First-principles data

Mo10Zr10B2C13 [P-1, No. 2] (near configuration) was studied in DFT (PBEsol) (remark: doubtful: the cells may differ in a second way, such as a distortion that only some of them made, so their differences needn't come from the stated change), where its defect–defect interaction energy (negative if attractive) equals -0.008 eV.

Within HSE06 hybrid DFT, Nb5PdSe8 [Pm] (far pair) (remark: doubtful: it includes the strain energy of another functional's geometry) is found to have a defect–defect interaction energy (negative if attractive) of 0.075 eV.

Within DFT-LDA, Hg2Cd4Mg2AsTe7 [P1, No. 1] (far configuration) (remark: doubtful: it includes the strain energy of another functional's geometry) is found to have a defect–defect interaction energy (negative if attractive) of -0.031 eV.

Within r2SCAN+D3(BJ), niobium gallium selenide (NbGa5Se9) [P1, No. 1] (middle dopant pair) (remark: doubtful: it includes the strain energy of another functional's geometry) is found to have a defect–defect interaction energy (negative if attractive) of -0.018 eV.

Within r2SCAN meta-GGA, MnAl10Au2 intermetallic [P1, No. 1] (near configuration) (remark: doubtful: the cells may be in different spin or electronic states, so their differences needn't come from the stated change) is found to have a defect–defect interaction energy (negative if attractive) of -0.194 eV.

Within rVV10, Ge7SbSSe6Te [P1, No. 1] (near configuration) (remark: doubtful: the reference from which the result counts may be unsound) is found to have a defect–defect interaction energy (negative if attractive) of -0.264 eV.

Within r2SCAN meta-GGA, Al5In6GeP10Sb2 [Cm, No. 8] (near configuration) (remark: doubtful: the reference from which the result counts may be unsound) is found to have a defect–defect interaction energy (negative if attractive) of 0.115 eV.

manganese silver bismuth oxide (Mn2Ag13Bi6O18) [R3m, No. 160] (near configuration) was studied in r2SCAN meta-GGA (remark: doubtful: it includes the strain energy of another functional's geometry), where its defect–defect interaction energy (negative if attractive) equals 0.939 eV.